compound & space group & system & functional & remark & result \\
\hline
RuNiAgAl2 & I4mm & +2.25% biaxial strain in the (001) plane, other dimensions held & v2-sregTM & - & calculated band gap E$_g$ 0.00 eV \\
Nb3Au2 & I4/mmm & +2.4% biaxial strain in the (001) plane & GGA-PBEsol & without LO-TO splitting & highest phonon wavenumber at q = 0 (without LO–TO splitting) 245 cm⁻¹ \\
trigonal InAl$_3$N$_2$As$_2$ & P3m1 & +3.6% shear strain between [1-100] and [11-20] & MACE-MPA-0 (machine-learned potential) & without LO-TO splitting & highest phonon wavenumber at q = 0 (without LO–TO splitting) 660 cm⁻¹ \\
tetragonal Ga$_3$Al$_4$As$_7$ & I$\bar{4}$m2 & - & r²SCAN & without LO-TO splitting & highest phonon wavenumber at q = 0 (without LO–TO splitting) 396 cm⁻¹ \\